Simulation summary

Si–Si bond breaking by HF attack on Si(SiH$_3$)(OH)$_2$-SiH$_3$ in water (cluster model for Si) (4 additional explicit water molecules, 1 M etchant, associative mechanism) was studied in ωB97M-V/SMD//B3LYP-D4 (remark: this method missed its lab check; the change with temperature is unreliable), where its Gibbs energy barrier at 80 °C (largest rise from the reactants or any minimum reached first) equals 79.0 kJ/mol and its log10 of the Eyring rate per bond in s⁻¹ (80 °C, 1 mol/L of etchant) equals 1.2.

hydrolysis of the Si–Si bond in the SiGe cluster model Si(OH)$_3$-Si(SiH$_3$)$_2$GeH$_3$ in aqueous solution (+3 explicit H2O, pure H2O, associative) was studied in ωB97M-V/SMD//B3LYP-D4 (remark: this method missed its lab check; the change with temperature is unreliable), where its Gibbs energy barrier at 80 °C (largest rise from the reactants or any minimum reached first) equals 79.5 kJ/mol, its log10 of the Eyring rate per bond in s⁻¹ (80 °C, in pure water) equals 1.1, its Gibbs energy barrier at 160 °C (largest rise from the reactants or any minimum reached first) equals 92.9 kJ/mol and its log10 of the Eyring rate per bond in s⁻¹ (160 °C, in pure water) equals 1.7.

Si–Ge bond cleavage in SiH$_3$-GeH$_3$ (SiGe cluster model) by OH⁻ and N(CH$_3$)$_4$⁺ in aqueous solution (reactants plus 3 explicit H2O, preformed etchant complex conc. 1 M, associative mechanism) was studied in ωB97M-V/SMD//B3LYP-D4 (remark: this method missed its lab check; the change with temperature is unreliable; ωB97M-V's barriers for Ge and SiGe are far above those from measured etch rates), where its Gibbs energy barrier at 80 °C (largest rise from the reactants or any minimum reached first) equals 56.0 kJ/mol and its log10 of the Eyring rate per bond in s⁻¹ (80 °C, 1 mol/L of preassociated etchant) equals 4.6.

Within ωB97M-V/SMD//B3LYP-D4, the cleavage of the Al–P bond by HF in water for the AlCl₂(H₂O)-PH₂ cluster model of AlP (with 3 extra explicit water molecules and 1 M etchant, route where the new group first attaches to the metal) (remark: this method missed its lab check; the change with temperature is unreliable; the metal has fewer neighbors than in many solids, so may react far more easily than its film; the metal may hold too few waters; ωB97M-V's barriers on metals are below measured ones) is found to have a Gibbs energy barrier at 80 °C (largest rise from the reactants or any minimum reached first) of 58.3 kJ/mol and a log10 of the Eyring rate per bond in s⁻¹ (80 °C, 1 mol/L of etchant) of 4.2.

Within ωB97M-V/SMD//B3LYP-D4, NH$_3$-mediated Ge–Si bond hydrolysis in Ge(SiH$_3$)$_2$(OH)–SiH$_3$ (SiGe cluster model) in water (3 additional explicit water molecules, 1 M etchant, associative mechanism) (remark: this method missed its lab check; the change with temperature is unreliable; ωB97M-V's barriers for Ge and SiGe are far above those from measured etch rates) is found to have a Gibbs energy barrier at 80 °C (largest rise from the reactants or any minimum reached first) of 137.2 kJ/mol and a log10 of the Eyring rate per bond in s⁻¹ (80 °C, 1 mol/L of etchant) of -7.4.

the aqueous oxidation of the Si-Si bond of SiF3-SiH2CH3 (a cluster model of carbon-doped silicon) by peracetic acid (microsolvated by 3 additional H2O, c(etchant) = 1 mol/L, oxidation in multiple steps) was studied in ωB97M-V/SMD//B3LYP-D4 (remark: this method missed its lab check; the change with temperature is unreliable), where its Gibbs energy barrier at 80 °C (largest rise from the reactants or any minimum reached first) equals 66.6 kJ/mol and its log10 of the Eyring rate per bond in s⁻¹ (80 °C, 1 mol/L of etchant) equals 3.0.

Within ωB97M-V/SMD//B3LYP-D4, the etch reaction in which HF in water breaks the Zn-O bond of Zn(OH)(H$_2$O)$_2$-OGa(OH)$_2$(H$_2$O) (a cluster mimicking IGZO, ITO or another oxide of In, Ga, Zn or Sn) (3 additional explicit waters, etchant concentration 1 mol/L, via initial coordination of the entering group to the metal) (remark: this method missed its lab check; the change with temperature is unreliable; the metal has fewer neighbors than in many solids, so may react far more easily than its film; the metal may hold too few waters; ωB97M-V's barriers on metals are below measured ones; forms with a further bridge, which can be much lower, were left out) is found to have a Gibbs energy barrier at 80 °C (largest rise from the reactants or any minimum reached first) of 31.4 kJ/mol and a log10 of the Eyring rate per bond in s⁻¹ (80 °C, 1 mol/L of etchant) of 8.2.

Within ωB97M-V/SMD//B3LYP-D4, the Si–Si cleavage step in silicon wet etching by aqueous HF$_2$⁻ with NH$_4$⁺ (cluster model SiHF$_2$-SiH$_3$) (reactants plus 3 explicit H2O, preformed etchant complex conc. 1 M, associative mechanism) (remark: this method missed its lab check; the change with temperature is unreliable) is found to have a Gibbs energy barrier at 80 °C (largest rise from the reactants or any minimum reached first) of 69.3 kJ/mol and a log10 of the Eyring rate per bond in s⁻¹ (80 °C, 1 mol/L of preassociated etchant) of 2.6.

Within ωB97M-V/SMD//B3LYP-D4, OH⁻-mediated Si–O bond scission in the SiO$_2$ model cluster SiF$_3$-OSi(OH)$_3$ in water (4 additional explicit water molecules, 1 M etchant, associative mechanism) (remark: this method missed its lab check; the change with temperature is unreliable) is found to have a Gibbs energy barrier at 80 °C (largest rise from the reactants or any minimum reached first) of 68.0 kJ/mol and a log10 of the Eyring rate per bond in s⁻¹ (80 °C, 1 mol/L of etchant) of 2.8.